Computed values

a-SiO2 surface with an areal OH density of 4.1 × 10¹⁴ cm⁻², reaction O-H* + SiH2I2 → O-SiHI2* + H2 (first ligand exchange), 1.45 nm² cell by RPBE//r2SCAN+rVV10 (remark: r2SCAN+rVV10 missed its lab check on barriers; a lower path may exist; one patch of a glass that a learned potential made) -> activation barrier (from the adsorbed state) 1.40 eV, transition-state energy (relative to the separated reactants) 1.60 eV, reverse barrier (from the adsorbed products) 2.03 eV, overall barrier (largest rise from any state to a later one, desorption included) 1.60 eV
hydrogen-passivated silicon (111) surface outside the reaction site, reaction SiHCl3(g) → SiHCl2* + Cl* (dissociative adsorption) at two neighbouring top atoms (bare Si and bare Si), 1.15 nm² cell by RPBE//r2SCAN+rVV10 (remark: r2SCAN+rVV10 missed its lab check on barriers) -> activation barrier (from the adsorbed state) 0.29 eV, transition-state energy (relative to the separated reactants) 0.49 eV, reverse barrier 2.23 eV, overall barrier (largest rise from any state to a later one) 0.49 eV
otherwise H-covered Si0.5Ge0.5(001)-2×1, strained to the lattice of Si (−2.0%), reaction Ge2H6(g) → GeH3* + GeH3* (dissociative adsorption; GeH3 goes to the Si atom and GeH3 to the Ge atom) at the two atoms of one dimer (bare Si and bare Ge), 2.36 nm² cell by RPBE//r2SCAN+rVV10 (remark: r2SCAN+rVV10 missed its lab check on barriers; a lower path may exist; one random arrangement of the alloy) -> activation barrier (from the adsorbed state) 0.62 eV, transition-state energy (relative to the separated reactants) 0.82 eV, overall barrier (largest rise from any state to a later one) 0.82 eV
β-Si3N4(0001) with 6.0 OH/nm² and 6.0 NH/nm², reaction O-H* + Hf(OiPr)4 → O-Hf(OiPr)3* + iPrOH (Hf(OiPr)4 = tetraisopropoxohafnium), 1.50 nm² cell by rev-vdW-DF2//r2SCAN+rVV10 (remark: r2SCAN+rVV10 missed its lab check on barriers; the slab has a lower form) -> activation barrier (from the adsorbed state) 0.38 eV, transition-state energy (relative to the separated reactants) -1.03 eV